DFT results

We ran optB86b-vdW on the (001) facet of As1 Hf1 in Cmcm (slab thickness = 10.9 Å) and found that its near-Fermi-level density of states (DOS, window half-width ≈ 0.2 eV) is 0.543 states/eV per atom.

When the (10-10) facet of Sn1 Yb1 Zn1 in P6_3mc (slab thickness = 11.9 Å) is calculated with optPBE-vdW, the WF is 4.48 eV.

We ran DFT-r2SCAN on Bi on the Te site (Bi_Te) (site 2 of 3) in ordered CdSe0.375Te0.625 in Cm (1/10 substitution) and found that its lattice constant a is 8.946 Å, its b-axis lattice constant is 18.16 Å, its unit cell dimension c is 7.855 Å, its average nearest-neighbor distance at the 4-coordinate dopant site is 2.851 Å and its volumetric strain based on volume per atom is 0.328 %.

We ran DFT-HSE06 on the (101) facet of Be1 Na1 P1 in P4/nmm (slab thickness = 13.0 Å) and found that its calculated lowest direct bandgap is 1.230 eV.

When Bi substituting for Au in Pd2AuSe3 in P-3m1 (1 in 6) is calculated with PET-OMAD-S (machine-learned potential), the energy of substitution is -1.07 eV.

We ran PBEsol+DMFT on Al on the Pd site (Al_Pd) in 1T-PdTe2 (1/9 substitution) and found that its maximum long-time d-shell magnetic moment in the paramagnetic phase is 0.029 Bohr magnetons and its max. instantaneous d moment is 0.815 Bohr magnetons.

We ran DFT (LDA) on the (0001) surface of Fe3As in P63/mmc (4.2 Å film) and found that its magnetic moment is 1.98 μB per atom.

We ran PBEsol+DMFT on the (110) surface of Sc3Co2Pd in P4/mmm (8.9 Å film) and found that its maximum long-time d-shell magnetic moment in the paramagnetic phase is 0.352 Bohr magnetons, its max. instantaneous d moment is 1.453 Bohr magnetons and its quasiparticle mass enhancement 1/Z is 1.325.